Simulation summary

According to r2SCAN+rVV10 with HSE06 band edges, monoclinic hafnium triselenide (001) covered by cubic NbRuSb(110) has a valence offset (film less substrate) of 0.49 eV and a conduction offset (film less substrate) of 0.66 eV. At the r2SCAN with HSE06 band edges level, ZrNi2Si2 on 4H-SiC(000-1) (remark: this method failed its lab check) shows an electron barrier of 2.00 eV and a hole barrier of 1.13 eV. At the r2SCAN+rVV10 level, the orthorhombic zinc germanium nitride (010)/orthorhombic barium carbonate (101) interface shows a work of separation of 0.79 J/m², a shortest distance across of 1.95 Å and an interface dipole of 2.19 eV. At the r2SCAN+rVV10 level, the trigonal lanthanum oxide (0001)/cubic vanadium nitride (100) interface (remark: this method missed its lab check) shows a static permittivity of the film's bulk crystal along the normal of 24.9 and an electronic permittivity of the film's bulk crystal along the normal of 4.42.